Computed values

r2SCAN gives an In atom (bonded to 5 O; to 6 O without the defect; 3.89 Å from the defect) at an O vacancy with one H 2.8 Å away (charge -1; as H on metal; the missing O was bonded to 4 In; the metals nearest to the vacant site are In at 1.7 Å, In at 2.0 Å, In at 2.2 Å, In at 2.4 Å and Ga at 3.4 Å) in amorphous In-Ga-Zn oxide (In:Ga:Zn = 3:2:1) (remark: not checked against measurements; a learned potential made the glass; it may ionize in a larger cell; metals trap two of the electrons, and in HSE06 such forms are almost never as stable as charge +1; without the cell's charged background, about 0.2 eV higher per unit of positive charge; with the core hole its sign may differ) an In 1s XPS binding energy shift (initial-state approximation) referenced to the mean of all In sites in the defect-free film of -0.19 eV and an initial-state chemical shift of the In 1s XPS binding energy from the same atom's defect-free value of 0.01 eV.
r2SCAN predicts that an In atom (bonded to 6 O; 3.44 Å from the defect) at an O vacancy holding one H (charge +1; as H on metal; the missing O was bonded to 3 In; nearest metals In at 2.1 Å, In at 2.2 Å, In at 2.3 Å, In at 3.1 Å and In at 3.2 Å) in In$_{2}$O$_{3}$ in the amorphous phase (remark: not checked against measurements; a learned potential made the glass; without the cell's charged background, about 0.2 eV higher per unit of positive charge; with the core hole its sign may differ) has an In 1s XPS binding energy shift (initial-state approximation) referenced to the mean of all In sites in the defect-free film of 0.11 eV and an initial-state chemical shift of the In 1s XPS binding energy from the same atom's defect-free value of 0.00 eV.
r2SCAN gives an In atom (with a share of the trapped electrons; neighbours O at 2.17, 2.17, 2.25 and 2.33 Å; nearest metal In at 2.91 Å; 2.66 Å from the defect) at an O vacancy holding one H (charge -1; as H on metal; the missing O was bonded to 3 In and 1 Ga; nearest metals In at 1.9 Å, In at 2.0 Å, Ga at 2.1 Å, In at 2.7 Å and Ga at 3.7 Å) in amorphous In-Ga mixed oxide with a molar In-to-Ga ratio of 3:1 (remark: not checked against measurements; a learned potential made the glass; it may ionize in a larger cell; metals trap two of the electrons, and in HSE06 such forms are almost never as stable as charge +1; without the cell's charged background, about 0.2 eV higher per unit of positive charge; with the core hole its sign may differ) an In 1s XPS binding energy shift (initial-state approximation) referenced to the mean of all In sites in the defect-free film of 0.30 eV and an initial-state chemical shift of the In 1s XPS binding energy from the same atom's defect-free value of 0.06 eV.
r2SCAN gives an In atom (bonded to 5 O; 3.85 Å from the defect) at an O vacancy (charge +2; the missing O was bonded to 1 In and 2 Zn; nearest metals In at 2.2 Å, Zn at 2.3 Å, Zn at 2.5 Å, In at 3.2 Å and In at 3.7 Å) in amorphous In-Zn mixed oxide with a molar In-to-Zn ratio of 5:1 (remark: not checked against measurements; a learned potential made the glass; without the cell's charged background, about 0.2 eV higher per unit of positive charge; with the core hole its sign may differ) an In 1s XPS binding energy shift (initial-state approximation) referenced to the mean of all In sites in the defect-free film of 0.18 eV and an initial-state chemical shift of the In 1s XPS binding energy from the same atom's defect-free value of 0.16 eV.
r2SCAN predicts that an In atom (bonded to 5 O; 3.56 Å from the defect) at interstitial H (charge -1; as a hydroxyl; nearest metals Zn at 2.2 Å, In at 2.4 Å, Zn at 2.4 Å, Zn at 2.7 Å and Zn at 3.0 Å) in amorphous In-Ga-Zn oxide (In:Ga:Zn = 1:1:2) (remark: not checked against measurements; a learned potential made the glass; it may ionize in a larger cell; metals trap two of the electrons, and in HSE06 such forms are almost never as stable as charge +1; without the cell's charged background, about 0.2 eV higher per unit of positive charge; with the core hole its sign may differ) has an In 1s XPS binding energy shift (initial-state approximation) referenced to the mean of all In sites in the defect-free film of 0.00 eV and an initial-state chemical shift of the In 1s XPS binding energy from the same atom's defect-free value of 0.05 eV.
r2SCAN predicts that an In atom (bonded to 6 O; to 5 O without the defect; 3.71 Å from the defect) at an O vacancy holding one H (charge -1; as H on metal; the missing O was bonded to 2 In and 1 Ga; nearest metals In at 2.0 Å, Ga at 2.2 Å, In at 2.3 Å, In at 3.4 Å and Ga at 3.6 Å) in amorphous 3:1:1 indium-gallium-zinc oxide (remark: not checked against measurements; a learned potential made the glass; metals trap two of the electrons, and in HSE06 such forms are almost never as stable as charge +1; without the cell's charged background, about 0.2 eV higher per unit of positive charge; with the core hole its sign may differ) has an In 1s XPS binding energy shift (initial-state approximation) referenced to the mean of all In sites in the defect-free film of -0.10 eV and an initial-state chemical shift of the In 1s XPS binding energy from the same atom's defect-free value of -0.26 eV.
r2SCAN gives an In atom (bonded to 6 O; 3.93 Å from the defect) at an O vacancy holding one H (charge +1; as H on metal; the missing O was bonded to 2 In and 2 Zn; nearest metals Zn at 2.0 Å, In at 2.1 Å, Zn at 2.1 Å, In at 2.5 Å and Zn at 2.9 Å) in amorphous In-Zn mixed oxide with a molar In-to-Zn ratio of 1:2 (remark: not checked against measurements; a learned potential made the glass; without the cell's charged background, about 0.2 eV higher per unit of positive charge; with the core hole its sign may differ) an In 1s XPS binding energy shift (initial-state approximation) referenced to the mean of all In sites in the defect-free film of -0.14 eV and an initial-state chemical shift of the In 1s XPS binding energy from the same atom's defect-free value of -0.01 eV.